First-principles data

hexagonal SiC (4H, P6₃mc) with 1.0×10²¹ Sn atoms/cm³ occupying 2.08% of the Si positions (periodic neutral impurity centers of 3m symmetry, hexagonal site with a first shell of 4 C, pristine r2SCAN lattice vectors, non-SOC calculation) was studied in TASK on r2SCAN geometries (remark: not checked against measurements; another form is close in energy, and other methods may prefer it), where its shift of the valence band edge on doping (aligned at the host's cores) equals 0.004 eV, its spectral weight kept by the valence band edge equals 97 %, its share of the valence band edge on Sn equals 1.4 %, its shift of the conduction band edge on doping (aligned at the host's cores) equals 0.014 eV, its spectral weight kept by the conduction band edge equals 98 % and its share of the conduction band edge on Sn equals 2.1 %.

Si3Ge (space group P-4m2) with 4.17% of the Si atoms replaced by Sn (1.5×10²¹ cm⁻³) (ordered alloy, periodic array of neutral dopants, site beside 2 Si and 2 Ge, at the undoped r2SCAN lattice, site symmetry mm2, no spin-orbit coupling) was studied in r2SCAN (remark: not checked against measurements; another form is close in energy, and other methods may prefer it), where its shift of the valence band edge on doping (aligned at the host's cores) equals 0.061 eV, its spectral weight kept by the valence band edge equals 96 %, its share of the valence band edge on Sn equals 6.9 %, its shift of the conduction band edge on doping (aligned at the host's cores) equals -0.002 eV, its spectral weight kept by the conduction band edge equals 97 % and its share of the conduction band edge on Sn equals 2.9 %.

Within TASK on r2SCAN geometries, In2O3:Ge (Ia-3, [Ge] = 9.5×10²⁰ cm⁻³, 3.12% of In sites) (ordered neutral dopants, site CN = 6 (O neighbors), undoped-host lattice (r2SCAN), site sym. -3, w/o SOC) (remark: not checked against measurements; another form is close in energy, and other methods may prefer it) is found to have a shift of the valence band edge on doping (aligned at the host's cores) of -0.015 eV, a spectral weight kept by the valence band edge of 93 %, a share of the valence band edge on Ge of 0.0 %, a shift of the conduction band edge on doping (aligned at the host's cores) of -0.156 eV, a spectral weight kept by the conduction band edge of 97 % and a share of the conduction band edge on Ge of 2.7 %.

4H-SiC (P63mc) with Al on 1.56% of the C sites (7.6×10²⁰ cm⁻³) (periodic array of neutral dopants, site beside 4 Si (hexagonal), at the undoped r2SCAN lattice, site symmetry 3m, no spin-orbit coupling) was studied in LAK on r2SCAN geometries (remark: not checked against measurements; another form is close in energy, and other methods may prefer it), where its shift of the valence band edge on doping (aligned at the host's cores) equals -0.119 eV, its spectral weight kept by the valence band edge equals 82 %, its share of the valence band edge on Al equals 0.6 %, its spin splitting of the valence band edge (minority minus majority) equals 0.016 eV, its shift of the conduction band edge on doping (aligned at the host's cores) equals -0.024 eV and its spectral weight kept by the conduction band edge equals 97 %.

Within r2SCAN, N-doped 3C-SiC (F-43m) with 3.7% of the C sites substituted (1.8×10²¹ cm⁻³) (neutral dopants arranged periodically, fixed undoped r2SCAN cell, without spin-orbit interaction) (remark: not checked against measurements) is found to have a shift of the valence band edge on doping (aligned at the host's cores) of -0.075 eV, a spectral weight kept by the valence band edge of 96 %, a share of the valence band edge on N of 0.9 %, a shift of the conduction band edge on doping (aligned at the host's cores) of -0.082 eV, a spectral weight kept by the conduction band edge of 99 % and a share of the conduction band edge on N of 1.6 %.

Within HSE06 on r2SCAN geometries, Be-doped ZnO (P63mc, 6.25% of Zn sites substituted, 2.6×10²¹ cm⁻³) (neutral dopants arranged periodically, fixed undoped r2SCAN cell, without spin-orbit interaction) (remark: not checked against measurements) is found to have a shift of the valence band edge on doping (aligned at the host's cores) of -0.055 eV, a spectral weight kept by the valence band edge of 88 %, a share of the valence band edge on Be of 0.0 %, a shift of the conduction band edge on doping (aligned at the host's cores) of 0.034 eV, a spectral weight kept by the conduction band edge of 99 % and a share of the conduction band edge on Be of 1.8 %.

Within r2SCAN, H-doped ZnO (P63mc, 2.78% of O sites substituted, 1.2×10²¹ cm⁻³) (neutral dopant in a 3m configuration, repeated periodically, cell clamped at the dopant-free r2SCAN lattice, SO coupling ignored) (remark: not checked against measurements; another form is close in energy, and other methods may prefer it) is found to have a shift of the valence band edge on doping (aligned at the host's cores) of -0.034 eV, a spectral weight kept by the valence band edge of 88 %, a share of the valence band edge on H of 0.0 %, a shift of the conduction band edge on doping (aligned at the host's cores) of 0.181 eV, a spectral weight kept by the conduction band edge of 94 % and a share of the conduction band edge on H of 2.6 %.

InGaZnO4 (R3m) with Mg on 25% of the Zn sites (3.1×10²¹ cm⁻³) (crystal with Ga and Zn in separate layers, periodic array of neutral dopants, at the undoped r2SCAN lattice, no spin-orbit coupling) was studied in LAK on r2SCAN geometries (remark: not checked against measurements), where its shift of the valence band edge on doping (aligned at the host's cores) equals -0.178 eV, its spectral weight kept by the valence band edge equals 84 %, its share of the valence band edge on Mg equals 0.4 %, its shift of the conduction band edge on doping (aligned at the host's cores) equals 0.079 eV, its spectral weight kept by the conduction band edge equals 99 % and its share of the conduction band edge on Mg equals 0.9 %.

InAs (F-43m) with Zn on 3.7% of the In sites (6.6×10²⁰ cm⁻³) (periodic array of neutral dopants, at the undoped r2SCAN+rVV10 lattice, no spin-orbit coupling) was studied in LAK on r2SCAN geometries (remark: not checked against measurements), where its shift of the valence band edge on doping (aligned at the host's cores) equals 0.064 eV, its spectral weight kept by the valence band edge equals 98 %, its share of the valence band edge on Zn equals 1.7 %, its shift of the conduction band edge on doping (aligned at the host's cores) equals 0.056 eV, its spectral weight kept by the conduction band edge equals 100 % and its share of the conduction band edge on Zn equals 1.3 %.

GaN:Te (P6₃mc) with [Te] = 9.2×10²⁰ cm⁻³ (2.08% of N sites) (neutral dopants arranged periodically, fixed undoped r2SCAN cell, without spin-orbit interaction) was studied in HSE06 on r2SCAN geometries (remark: not checked against measurements), where its shift of the valence band edge on doping (aligned at the host's cores) equals 0.122 eV, its spectral weight kept by the valence band edge equals 74 %, its share of the valence band edge on Te equals 15 %, its shift of the conduction band edge on doping (aligned at the host's cores) equals -0.118 eV, its spectral weight kept by the conduction band edge equals 94 % and its share of the conduction band edge on Te equals 0.6 %.

Si3Ge (space group P-4m2) in which B replaces 2.08% of the Si atoms (7.5×10²⁰ cm⁻³) (ordered alloy, periodic array of neutral dopants, site beside 4 Si, at the undoped r2SCAN lattice, site symmetry -42m, no spin-orbit coupling) was studied in r2SCAN (remark: not checked against measurements; another form is close in energy, and other methods may prefer it), where its shift of the valence band edge on doping (aligned at the host's cores) equals 0.078 eV, its spectral weight kept by the valence band edge equals 99 %, its share of the valence band edge on B equals 1.9 %, its shift of the conduction band edge on doping (aligned at the host's cores) equals 0.030 eV, its spectral weight kept by the conduction band edge equals 99 % and its share of the conduction band edge on B equals 0.0 %.

Ge (Fd-3m) with Ga on 0.781% of the Ge sites (3.4×10²⁰ cm⁻³) (periodic array of neutral dopants, at the undoped r2SCAN lattice, no spin-orbit coupling, conduction band edge taken at L) was studied in LAK on r2SCAN geometries (remark: not checked against measurements), where its shift of the valence band edge on doping (aligned at the host's cores) equals 0.055 eV, its spectral weight kept by the valence band edge equals 98 %, its share of the valence band edge on Ga equals 1.6 %, its shift of the conduction band edge on doping (aligned at the host's cores) equals 0.028 eV, its spectral weight kept by the conduction band edge equals 98 % and its share of the conduction band edge on Ga equals 0.2 %.